DFT results

| Crystal | Symmetry | Case | Method | Remark | Result |
|---|---|---|---|---|---|
| Rh | Fm3̄m | bound vacancy–argon pair, 12 Rh neighboring Ar, counting the cost of forming the vacancy, relative to gas-phase Ar | RPBE on rescaled r2SCAN geometries | not checked against measurements | energy of solution ΔE_sol (ZPE not included) 7.25 eV; heat of solution with the ZPE correction calculated in r2SCAN 7.28 eV |
| bare W(110) | - | reaction AlMe2(OiPr) → AlC4H10O* + CH3* (AlMe2(OiPr) = isopropoxodimethylaluminium), 1.13 nm² cell, gas at 10 Pa | transition-state theory on optB88-vdW//r2SCAN+rVV10 | r2SCAN+rVV10 missed its lab check on sticking probabilities; an unconfirmed saddle; the product can fall back, so it assumes a further step that takes 1 s; with estimated vibrations | log10(net TOF / s⁻¹) at 150 °C, without competing reactions 3.7; log10(net TOF / s⁻¹) at 250 °C, without competing reactions 3.0; log10(net TOF / s⁻¹) at 350 °C, without competing reactions 2.6; log10(net TOF / s⁻¹) at 450 °C, without competing reactions 2.2 |
| ZnO | P6₃mc | wurtzite phase, under pure shear stress on the (0001) plane in the [11̄00] direction | r2SCAN meta-GGA | - | d(Zn–O) of the most stretched bond at shear strain γ = 38.5% 2.141 Å |
| HfSiO₄ (amorphous) | - | reaction Hf-O + H2O → Hf-OH + H-O of one molecule with one Hf-O bond, at a 1.98 Å scissile bond chosen as representative, where the attacked hafnium has 6 O ligands and the leaving oxygen binds 1 Si and 1 Hf at 134° to the bond | r2SCAN on r2SCAN+rVV10 geometries | not checked against measurements; a learned potential made the glass; other bonds change too; the search is unsure in glasses with a metal | ΔE(free molecule + empty glass → pre-reaction complex) -1.04 eV |
| HfZrO₄ | Pc | hydrogen–oxygen defect pair (Hᵢ–Oᵢ), polar orthorhombic phase, Hf and Zr in alternate (001) planes, charge -3, C1 symmetry, local vibrational mode: the 3rd highest of 4 | r2SCAN meta-GGA | - | wave number within the harmonic approximation 1004 cm^-1; harmonic mode frequency ω (96-site supercell, Brillouin zone sampled at one point) 1007 cm^-1; harmonic vibrational frequency with ¹⁸O substituted for ¹⁶O at the defect O atom 1003 cm^-1 |
| Ru adatom on Au(111) | - | - | r2SCAN+rVV10 | - | shortest adatom–Au bond length at the saddle point of the hop with the lowest activation energy 2.57 Å; adatom height at the transition state of the easiest hop, relative to the clean surface's outermost atom 1.84 Å; net Bader charge at the saddle point of the lowest-energy hopping path 0.45 e; adatom spin moment magnitude (Hirshfeld) at the lowest-barrier hopping saddle point 2.81 Bohr magnetons |
| polar o-ZrO₂ with 12.5% of the cations replaced by Sb and 3.12% of the O sites left vacant as compensation | - | σ = 0, single SQS configuration, Zr₂₈Sb₄O₆₂ | r2SCAN+rVV10 | - | mean atomic charge of Sb from Bader analysis 2.01 e; mean atomic charge of Zr from Bader analysis 2.68 e; mean atomic charge of O from Bader analysis -1.34 e |
| tetragonal P42/nmc ZrO₂ with Sc and Ta substituting 6.25% and 6.25% of the cations, respectively | - | σ = 0, single SQS configuration, Zr₂₈Sc₂Ta₂O₆₄ | r2SCAN+rVV10 | - | cell volume normalized per cation site 33.44 Å³ |